{"formula": "LaMn2Si2B", "sg": "P4/mmm", "case": "(100) surface, ending in LaMnB over MnSi2", "xc": "r2SCAN meta-GGA", "vacuum work function [eV]": 3.41}
{"formula": "ordered Zr₀.₇₅Ti₀.₂₅Zn₂", "sg": "#160", "case": "(0001) face, terminated by 3 Zn, with Zr, Zn and Zr beneath", "xc": "r2SCAN meta-GGA", "vacuum work function [eV]": 4.66}